Computed values

We ran DFT-HSE06 on CaO₅Ti₂ (C2, No. 5) (remark: without LO-TO splitting) and found that its top zone-centre optical mode is 868 cm-1.